Simulation summary

orthorhombic TaAu5 [Cmmm, No. 65] was studied in r2SCAN+D3(BJ)-ATM, where its ΔE_f equals 0.08 eV atom⁻¹.
monoclinic Co3PdTe8 [C2/m, No. 12] was studied in PET-OMat-S (machine-learned potential), where its ΔE_f equals -0.24 eV atom⁻¹.